Computed values

Q: What does r2SCAN meta-GGA give for Ge2 Mo1 Si1 Ti3 W2 [No. 38]?
A: The volume per atom is 15.4 A^3/atom.